crystal, symmetry, case, experiment, functional, result
intermetallic W₇Co, Cmmm, -, -, PBEsol, density 18.41 g/cm³; mean distance to the nearest neighbour 2.684 Å; lattice constant a 6.240 Å; lattice constant b 8.825 Å; lattice constant c 4.408 Å; mean distance from the W site to its 8 nearest neighbours 2.702 Å
InBAlN3, P3m1, -, -, PBEsol, density 5.137 g/cm³; mean distance to the nearest neighbour 1.783 Å; lattice constant a 3.080 Å; lattice constant c 15.31 Å; mean distance from the B site to its 4 nearest neighbours 1.763 Å
CuSe, Pmmn, -, "CuSe (klockmannite, P63/mmc): density = 6.122 g/cm³ (298 K, X-ray density)", r2SCAN+D3(BJ), density 6.624 g/cm³; mean distance to the nearest neighbour 2.400 Å; lattice constant a 2.819 Å; lattice constant b 3.920 Å; lattice constant c 6.465 Å; mean distance from the Se site to its 4 nearest neighbours 2.520 Å
Ga4PbSi, R3m, -, -, PBEsol, density 6.852 g/cm³; mean distance to the nearest neighbour 2.682 Å; lattice constant a 3.896 Å; lattice constant c 28.44 Å; mean distance from the Ga site to its first shell of neighbours 2.830 Å
TiTaCu2, Fm-3m, -, -, PBE, density 9.935 g/cm³; mean distance to the nearest neighbour 2.683 Å; lattice constant a 6.197 Å; mean distance from the Cu site to its 8 nearest neighbours 2.683 Å
intermetallic SrBeTiPb₂, P4/nmm, +1.5% (001) biaxial strain, -, PBE, density 7.378 g/cm³; mean distance to the nearest neighbour 2.873 Å; longest distance from Pb to its first shell of neighbours 2.742 Å
MnCoPt2Ni4, Pmm2, -, -, PBE, density 12.25 g/cm³; mean distance to the nearest neighbour 2.528 Å; lattice constant a 3.667 Å; lattice constant b 3.717 Å; lattice constant c 7.350 Å; mean distance from the Co site to its 12 nearest neighbours 2.554 Å
rutile O₂V, -, -, "density = 4.65 g/cm³ (C4 (rutile type)), a = 4.54 Å (rutile, X-ray diffraction)", PBEsol, density 4.717 g/cm³; mean distance to the nearest neighbour 1.913 Å; lattice constant a 4.554 Å; lattice constant c 2.816 Å; mean distance from the V site to its 6 nearest neighbours 1.917 Å
cesium strontium lead chloride Cs₂SrPbCl₆, P4/mmm, -, -, PBE, density 3.413 g/cm³; mean distance to the nearest neighbour 3.099 Å; lattice constant a 5.726 Å; lattice constant c 11.47 Å; mean distance from the Sr site to its 6 nearest neighbours 2.864 Å
intermetallic Ti₂AgAl, P4/mmm, -, -, PBE, density 5.758 g/cm³; mean distance to the nearest neighbour 2.823 Å; lattice constant a 2.862 Å; lattice constant c 8.119 Å; mean distance from the Ag site to its 8 nearest neighbours 2.893 Å
Al₃P₂Sb, P3m1, -, -, LDA, density 3.214 g/cm³; mean distance to the nearest neighbour 2.401 Å; lattice constant a 4.002 Å; lattice constant c 9.858 Å; mean distance from the Al site to its 4 nearest neighbours 2.460 Å
spinel Cr₂FeO₄, -, -, "density = 4.97 g/cm³ (293 K), a = 8.376 Å (spinel, polycrystal, 298 K, nominal composition, possibly slightly Fe-rich, brown part of inhomogeneous sample, XRD Rietveld refinement)", r2SCAN, density 5.110 g/cm³; mean distance to the nearest neighbour 1.979 Å; lattice constant a 8.349 Å; mean distance from the O site to its 4 nearest neighbours 1.991 Å